First-principles data

compound & space group & system & functional & WF [eV] & lab value \\
\hline
Sb$_{2}$S$_{3}$ & - & I incorporated on the S sublattice (6-fold site) in a sheet, doped with 8.33% iodine, biaxially strained in-plane by -0.5% & HSEsol & 4.82 & - \\
GeNiSi & F-43m & (110) surface, 7.9 Å film & GGA-PBE & 4.66 & - \\
2H-Au(0001) surface & - & 7.3-Å-thick slab & r²SCAN & 5.30 & Au (Fm-3m): work function = 5.31 eV (photoelectric) \\
rock-salt YAs(001) surface & - & 11.7-Å-thick slab & GGA-PBE & 3.96 & - \\
Y$_{2}$In(10$\bar{1}$0) surface & P6$_{3}$/mmc, hexagonal & 4.6-Å-thick slab & GGA-PBEsol & 3.28 & - \\
ordered Zr$_{0.5}$Ti$_{0.5}$Si(010) surface & Pmn2$_{1}$, orthorhombic & 6.8-Å-thick slab & GGA-PBEsol & 2.25 & - \\
PtCu(100) surface & C2/m, monoclinic & 10.6-Å-thick slab & LDA & 4.94 & - \\
SrAl$_{4}$ & - & thin (100)-oriented layer, ≈9-Å-thick layer & PBE+D4 & 3.88 & - \\
AuCuSb(010) surface & Pmm2, orthorhombic & 6.3-Å-thick slab & r²SCAN & 4.66 & - \\
C54 TiSi$_{2}$(100) surface & - & 4.8-Å-thick slab & LDA & 4.06 & TiSi2 (Fddd): work function = 3.95 eV \\
Ge$_{2}$SiC(11$\bar{2}$0) surface & P3m1, trigonal & 8.8-Å-thick slab & LDA & 4.59 & - \\
hexagonal NiSe(10$\bar{1}$0) surface & - & 12.6-Å-thick slab & r²SCAN & 5.21 & - \\
TiNbC$_{2}$(11$\bar{2}$0) surface & R$\bar{3}$m, rhombohedral & 9.3-Å-thick slab & GGA-PBE & 3.89 & - \\
TaN & P-62m & (10-10) surface, 7.5 Å film & GGA-PBE & 3.87 & TaN (phase not stated): work function = 4.3 eV (film, approximate, gate metal) \\
dhcp Al(0001) surface & - & 11.8-Å-thick slab & r²SCAN & 4.12 & Al (Fm-3m): work function = 4.08 eV (approximate, electrode metal) \\
PtPdSi2 & P21/m & (010) surface, 5.3 Å film & GGA-PBE & 4.70 & - \\